Simulation summary

* dissociation of adsorbed SiHBr3 into adsorbed SiHBr2 and Br on Mo(110): RPBE//rev-vdW-DF2 (remark: it probably has a faster way to split; the reactant is unbound in this method, so this means little) energy barrier for the surface reaction from the adsorbed initial state 0.02 eV
* decomposition of adsorbed CHCHCHCCHCH to adsorbed CHCHCHC and adsorbed C2H2 on the Ru(10-11) surface: rev-vdW-DF2 (remark: this method missed its lab check) energy barrier for the surface reaction from the adsorbed initial state 0.77 eV
* C2H2* → 2 CH* on O-precovered Rh(111) (11.9 O/nm²), surface cell area 1.01 nm²: optB88-vdW//rev-vdW-DF2 (remark: the same calculation in rev-vdW-DF2 missed its lab check on clean surfaces' barriers; the layer rearranges into a higher form than its reference, and a lower one may exist) energy barrier for the surface reaction from the adsorbed initial state 1.60 eV, reverse activation energy relative to the separately adsorbed products 1.51 eV
* reaction Ru(Me-amd)2(CO)2* → Ru(Me-amd)2(CO)* + CO* on Al-terminated RuAl(100), Me-amd: N,N'-dimethylacetamidinate: RPBE//rev-vdW-DF2 (remark: DFT didn't follow the whole path) energy barrier for the surface reaction from the adsorbed initial state 1.03 eV, E_TS relative to the gas-phase reactant 0.96 eV
* cyclo[CH2CH2CH2CH2CH2CH2]* → cyclo[CH2CH2CH2CH2CH2CH]* + H* on Ir(111): rev-vdW-DF2 (remark: this method missed its lab check) energy barrier for the surface reaction from the adsorbed initial state 0.62 eV, E_TS relative to the gas-phase reactant -0.09 eV